First-principles data

[ωB97X-D3(BJ)] the gas-phase silylation MoF6 + Si2H6 → Mo(SiH3)F5 + SiH3F: Mo-Si distance (new bond in the first product) = 2.53 Å, Mo-Si Mayer bond order (new bond in the first product) = 0.88, Hirshfeld charge on the Mo in the first product = 0.95 e, Si-F distance (new bond in the second product) = 1.61 Å, Si-F Mayer bond order (new bond in the second product) = 1.06, Hirshfeld charge on the Si in the second product = 0.43 e
[r2SCAN with semicore states] amorphous 10:1:1 indium-gallium-zinc oxide, O atom (bonded to 4 In at 2.16 to 2.27 Å), defect-free, melt-quenched sample 3 (remark: such values missed their lab check; a learned potential made the glass): quadrupole coupling C_Q of ¹⁷O = -2.14 MHz
[PBEsol + transition-state theory with r2SCAN vibrations] Cu3Al in Pmmn, Al on Cu's site paired with one Cu vacancy, with the a axis shorter than b (remark: the same calculation in r2SCAN missed its lab check on diffusion in compounds; a lower path may exist): log10 of the defect's own diffusion coefficient in cm²/s at 300 °C (along c) = -11.0
[LAK on r2SCAN geometries] glassy InGaZnO4, In atom (bonded to 5 O; to 6 O without the defect; 2.61 Å from the defect) at an O vacancy holding one H (charge +1; as H on metal; the missing O was bonded to 3 In and 1 Ga; nearest metals Ga at 1.9 Å, In at 2.2 Å, In at 2.4 Å, In at 2.6 Å and Ga at 3.6 Å) (remark: such values missed their lab check, which had only other elements; a learned potential made the glass; the sign means little, as η is near 1): quadrupole coupling C_Q of ¹¹⁵In = 166 MHz
[r2SCAN molecular dynamics] H/Si(100)-(2×1) (1 H per dimer atom) + HF (1.7 nm⁻²), recoil ejection of F from the surface, 7.781 eV primary knock-on atom F, 0.13 Å deeper than the outermost atom, 1 F–Si bond to the slab, directed along the normal toward vacuum, 1.18 nm² cell, 0 K, one simulation: greatest force pulling the F back = 3.79 eV/Å, rise of the F at the greatest force = 0.62 Å, angle of its flight from the normal (as the F comes clear) = 26 degrees, kinetic energy of its lateral motion (as the F comes clear) = 0.21 eV, kinetic energy of the slab (as the F comes clear) = 0.51 eV, largest displacement in the slab (as the F comes clear) = 0.68 Å
[PBE0-D3(BJ)//ωB97X-D3(BJ)] the gas-phase dissociative ionization e⁻ + HfF2Cl2 → HfF2Cl⁺ + Cl + 2 e⁻ (remark: not checked against measurements): thermochemical threshold energy at 0 K = 13.17 eV
[r2SCAN+rVV10] monoclinic (P21/c) HfO2 with Y on 12.5% of the cation sites and Nb on 12.5% of the cation sites, stress-free, one quasi-random Hf24Y4Nb4O64 cell (remark: not checked against measurements): theoretical band gap (counting any defect levels) = 3.26 eV
[B2GP-PLYP-D3(BJ)//ωB97X-D3(BJ)] F-loss channel forming SiCl3⁻ in DEA to gaseous SiFCl3 (remark: not checked against measurements): thermochemical threshold energy at 0 K = 3.69 eV
[r2SCAN+rVV10//rev-vdW-DF2] adlayer of WCp on Si-terminated tetragonal WSi2(112), lateral cell area: 1.66 nm² (remark: not checked against measurements): mean formation energy per adsorbate (4.2 per nm², against W(s), CH4(g) and H2(g)) = 5.30 eV
[PBEsol + Boltzmann transport with a constant mean free path] Pt2MoSi3 in Pmc2_1, relaxed using the r2SCAN functional, a the shortest axis and b the longest (remark: the same calculation in r2SCAN missed its lab check; so anisotropic that a polycrystal's value can lie far from the mean): ordinary weak-field Hall coefficient at 295 K (negative if electron-like) (field along a) = -2.93 ×10⁻¹⁰ m³/C, ordinary weak-field Hall coefficient at 295 K (negative if electron-like) (field along b) = 1.27 ×10⁻¹⁰ m³/C, ordinary weak-field Hall coefficient at 295 K (negative if electron-like) (field along c) = 0.296 ×10⁻¹⁰ m³/C, ordinary weak-field Hall coefficient at 295 K (negative if electron-like) (averaged over directions) = -0.455 ×10⁻¹⁰ m³/C
[PBEsol on HSE06 geometries] α-quartz silicon dioxide, N_O–C_Si pair, charge 0, spin 1/2, about C1 symmetry, nucleus: Si with 3 O at 1.61 to 1.62 Å and 1 N at 1.74 Å, 1.74 Å from the atom with the most spin: net spin on the atom (in its Voronoi cell) = 0.011 electrons
[HSE06 on r2SCAN+rVV10 geometries] slab model of the orthorhombic Pca21 ZrO2 (100) surface (free-standing, 4 cation layers), polar c axis, coverage of 2 H2O per 26 Å² on each face (remark: not checked against measurements): energy relative to the bulk monoclinic (P21/c) phase and free H2O at 0 K = 57.6 meV per cation, energy of the crystal that it was cut from relative to the bulk monoclinic (P21/c) phase = 62.7 meV per cation
[r2SCAN+rVV10] hydrogenated a-Si containing 10 atomic percent hydrogen (represented by H12Si108), reaction Si-Si + HF → Si-F + H-Si of one molecule with one Si-Si bond, for cleavage of one 2.45 Å bond selected for a low saddle-point energy, between the attacked Si (bonded to 4 Si) and the leaving Si (bonded to 4 Si, at 102°, 114° and 118° to the bond) (remark: barely checked against measurements; a learned potential made the glass; other bonds change too; some cells of the glass have a lower form; probably about 0.2 eV too low, to judge by coupled cluster on molecules; the highest of 4 saddles; a higher saddle may lie on the way): transition-state energy (relative to the free gas and the empty glass) = 0.58 eV
[rev-vdW-DF2] OCH(O)NCHO(ads) on Cu(111): net Bader charge on the adsorbate = -1.63 e, work function change on adsorption (one adsorbate per 0.9 nm²) = -0.05 eV, highest harmonic wavenumber of the adsorbate = 2944 cm-1
[r²SCAN] amorphous 4:1:1 indium-gallium-zinc oxide, O vacancy (charge +1; the missing O was bonded to 4 In; nearest metals In at 1.8 Å, In at 2.1 Å, In at 2.2 Å, In at 2.6 Å and In at 3.6 Å) (remark: not checked against measurements; a learned potential made the glass; this form is never the stable one in HSE06): standard deviation of the whole ESR pattern from In, Ga and H hyperfine splittings = 206.9 mT, standard deviation of the whole ESR pattern from In, Ga and H hyperfine splittings (without the nucleus that adds most) = 70.5 mT, participation ratio of the spin (as a share of a cell of about 170 atoms) = 0.069
[r²SCAN] 4H-silicon carbide, Ge_i, most stable configuration on the diffusion path (remark: a rival form or path lies close; not checked against measurements): lowest principal value of the elastic dipole (positive if it expands the crystal) (charge 0) = 17.6 eV, middle principal value of the elastic dipole (positive if it expands the crystal) (charge 0) = 33.2 eV, highest principal value of the elastic dipole (positive if it expands the crystal) (charge 0) = 57.6 eV
[transition-state theory on rev-vdW-DF2//r2SCAN+rVV10] Ge(100)-2×1:H, with a single H on every dimer atom, reaction GeH4 → GeH3* + H*, surface cell area 1.28 nm², p = 10 Pa (remark: this method missed its lab check on sticking probabilities; with estimated vibrations): log10 of the net rate per site in s⁻¹, ignoring competing reactions (150 °C) = -15.3, log10 of the net rate per site in s⁻¹, ignoring competing reactions (250 °C) = -11.8, log10 of the net rate per site in s⁻¹, ignoring competing reactions (350 °C) = -9.7, log10 of the net rate per site in s⁻¹, ignoring competing reactions (450 °C) = -9.5
[transition-state theory on RPBE//r2SCAN+rVV10] hydroxylated bixbyite In2O3(111), with 3.4 bridging OH per nm², reaction O-H* + ZnCl2 → O-ZnCl* + HCl (first ligand exchange), 1.78 nm² cell (remark: r2SCAN+rVV10 missed its lab check on barriers; the products lie above the transition state): log10 of the rate constant of crossing the barrier in s⁻¹ (from the adsorbed state, 100 °C) = -5.2, log10 of the rate constant of crossing the barrier in s⁻¹ (from the adsorbed state, 200 °C) = -1.2, log10 of the rate constant of crossing the barrier in s⁻¹ (from the adsorbed state, 300 °C) = 1.5, log10 of the rate constant of crossing the barrier in s⁻¹ (from the adsorbed state, 400 °C) = 3.4
[r²SCAN] V_N near the Si4O5N2/Si(001) interface, a-Si4O5N2 side, 3.7 Å from interface 2, site with 3 Si nearest neighbors (remark: one site in one model; a metastable level in HSE06; the same calculation in HSE06 missed its lab check): transition level above valence band of Si (0/-1) = 0.65 eV
[r2SCAN+rVV10] clean Ru(0001) surface, I atom (bonded to 3 Ru of the surface) of reacted TiI4 (split into I3Ti (on Ru) and I (on Ru)), surface coverage 0.99 nm⁻² (remark: other products may be lower): shortest bond length I-Ru (to the surface) = 2.71 Å, longest bond length I-Ru (to the surface) = 2.77 Å, height above the adsorbate-free surface's top heavy atom = 2.2 Å
[B3LYP-D4/C-PCM] the aqueous cleavage of the Si-N bond of Si(OH)3-N(CH3)2 (a cluster model of SiCN) by HF with H3O⁺, 3 further explicit waters, etchant at 1 mol/L, its parts already together, associative path (remark: this method missed its lab check; ωB97M-V's Si-N barriers are far below those from measured etch rates): Gibbs energy rise at 25 °C (between the two points that set ωB97M-V's barrier) = 27.5 kJ/mol
[LAK on r2SCAN geometries] non-crystalline In-Zn oxide of metal composition In:Zn = 1:3, Zn atom (neighbours O at 1.86, 1.92 and 2.01 Å; nearest metal Zn at 2.91 Å; 2.82 Å from the defect) at interstitial H (charge +1; as a hydroxyl; nearest metals Zn at 2.3 Å, In at 2.7 Å, Zn at 2.7 Å, Zn at 2.8 Å and In at 2.8 Å) (remark: such values missed their lab check; a learned potential made the glass): quadrupole coupling C_Q of ⁶⁷Zn = 42.9 MHz, field-gradient asymmetry η = 0.45
[r2SCAN+rVV10] clean Ge(001)-2×1, neutral As atom on Ge's site, 1.28 nm² cell: mean length of the As atom's bonds to the host (in the top atomic layer) = 2.48 Å, mean length of the As atom's bonds to the host (in the second atomic layer) = 2.51 Å, mean length of the As atom's bonds to the host (in the third atomic layer (between the dimer rows)) = 2.51 Å, mean length of the As atom's bonds to the host (in the third atomic layer (under a dimer row)) = 2.48 Å, mean length of the As atom's bonds to the host (in the fourth atomic layer (between the dimer rows)) = 2.52 Å, mean length of the As atom's bonds to the host (in the fourth atomic layer (under a dimer row)) = 2.48 Å
[PBE0-D3(BJ)//ωB97X-D3(BJ)] metathesis reaction ScCl3 + Si2H6 → ScHCl2 + SiH3SiH2Cl in the gas phase (remark: not checked against measurements): reaction enthalpy at 298 K = 136.3 kJ/mol
[r2SCAN+rVV10] Au(111) with a terrace Br coverage of 0.9 nm⁻², etch step *Au + *Br → AuBr(g) (the Au is an adatom, and takes Br from the terrace), A = 1.16 nm² per surface cell (remark: not checked against measurements; a higher saddle may lie on the way; another form of the site takes a further ligand with no barrier; the saddle may be that of another motion): activation barrier = 0.00 eV, reverse barrier (from the adsorbed products) = 0.26 eV, overall barrier (largest rise from any state to a later one, desorption included) = 2.84 eV
[transition-state theory on HSE06-D3(BJ)//r2SCAN+rVV10] amorphous WO3 slab with a surface OH density of 4.1 per nm², modeling the native oxide on tungsten, reaction O-H* + hexyne → O-(hexyne·H)* (hexyne = 3-hexyne), surface cell area 1.46 nm², p = 10 Pa (remark: r2SCAN+rVV10 missed its lab check on sticking probabilities; one patch of a glass that a learned potential made; the product can fall back, so it assumes a further step that takes 1 s): log10 of the net rate per site in s⁻¹, ignoring competing reactions (150 °C) = -1.7, log10 of the net rate per site in s⁻¹, ignoring competing reactions (250 °C) = -1.5, log10 of the net rate per site in s⁻¹, ignoring competing reactions (350 °C) = -1.3, log10 of the net rate per site in s⁻¹, ignoring competing reactions (450 °C) = -2.2
[B2GP-PLYP-D3(BJ)//ωB97X-D3(BJ)] dissociative electron ionisation of an isolated SeBr3 molecule giving neutral SeBr2, Br⁺ and 2 outgoing electrons (remark: not checked against measurements): thermochemical threshold energy at 0 K = 12.38 eV
[ωB97X-D3(BJ)] gaseous BH3(AsH3)⁺, doublet, cation of: (arsine)trihydridoboron: largest H-B-H angle = 119 degrees
[r2SCAN-D4/SMD//B3LYP-D4 with 12 explicit outer waters] ligand-exchange equilibrium [Hf(OH)4(H2O)2] + NH3 ⇌ [Hf(NH3)(OH)4(H2O)] + H2O in water (remark: not checked against measurements, and ωB97M-V/SMD's mean absolute error on binding constants is 1.8 log units): log10 of the equilibrium constant at 25 °C = 1.2
[ωB97M-V/C-PCM//B3LYP-D4] reaction H2O2 + Y(OH)2(OYCl2(H2O))(H2O) → YCl2(OOH)(H2O) + Y(OH)3(H2O) in water, 1 M in pure H2O, no dissociation, no explicit solvent waters (remark: checked against only a few measurements): Gibbs energy of reaction at 25 °C = 31.4 kJ/mol
[r²SCAN] amorphous 3:1:1 indium-gallium-zinc oxide, O atom (bonded to 3 In and 1 Zn; 3.58 Å from the defect) at an O vacancy holding one H (charge -1; as H on metal; the missing O was bonded to 2 In and 2 Zn; nearest metals Ga at 1.6 Å, In at 1.6 Å, Zn at 2.1 Å, Ga at 3.2 Å and Zn at 3.4 Å) (remark: not checked against measurements; a learned potential made the glass; it may ionize in a larger cell; metals trap two of the electrons, and in HSE06 such forms are almost never as stable as charge +1; without the cell's charged background, about 0.2 eV higher per unit of positive charge; with the core hole its sign may differ): initial-state O 1s binding-energy shift (relative to its element's mean in the defect-free film) = -0.03 eV, initial-state O 1s binding-energy shift (relative to the same atom without the defect) = 0.07 eV
[r2SCAN+rVV10] amorphous Ta2O5, one Ar atom, at one cell's lowest site, centred 3.22 Å from the nearest atom of the undisturbed glass, closest contact Ar to O 3.23 Å, at rest (remark: a learned potential made the glass): Bader charge of Ar = 0.00 e, largest displacement of an atom of the glass = 0.03 Å, strain energy of the glass = 0.00 eV